Within r²SCAN + dilute-defect thermodynamics, TiSi [Pnma] (0.2 at.% excess Ti) (remark: this method missed its lab check on diffusion in compounds; a lower path may exist; uses lower magnetic states in which it wasn't relaxed) is found to have an Ea = E_f + Em for diffusion along [001] mediated by Ti antisite-vacancy pairs at 300 °C, effective value of 3.09 eV.